h-BN, point defect Al$_{\mathrm{i}}$ | DD-RSH-CAM | d$_{min}$(Al–N), q = +3: 2.07 angstrom | d$_{min}$(Al–N), q = +1: 2.52 angstrom | d$_{min}$(Al–N), q = 0: 2.12 angstrom | d$_{min}$(Al–B), q = -1: 2.01 angstrom
α-Si$_{3}$N$_{4}$, point defect Al$_{\mathrm{i}}$ | DFT (r2SCAN) | d$_{min}$(Al–N), q = +3: 1.95 angstrom | d$_{min}$(Al–N), q = +2: 1.98 angstrom | d$_{min}$(Al–N), q = -2: 1.83 angstrom | d$_{min}$(Al–N), q = -3: 1.82 angstrom
Ta$_{3}$N$_{5}$ (Cmcm, orthorhombic), point defect Al$_{\mathrm{i}}$ | hybrid DFT (HSE06) | d$_{min}$(Al–N), q = +3: 2.03 angstrom
Si2CN4 (Aea2), Al on Si's site | DFT (r2SCAN) | d$_{min}$(Al–N), q = 0: 1.81 angstrom | aluminum displacement from the lattice site in the 0 charge state: 0.03 angstrom | d$_{min}$(Al–N), q = -1: 1.81 angstrom | aluminum displacement from the lattice site in the -1 charge state: 0.06 angstrom